| Formula | Space group | Theory | a-axis length [angstrom] | Lattice parameter c [angstrom] | Density ρ [g/cm3] | Mean nearest-neighbour (NN) spacing [angstrom] |
|---|---|---|---|---|---|---|
| Ta3W3N4 | P4mm | PBEsol | 3.019 | 12.58 | 16.66 | 2.169 |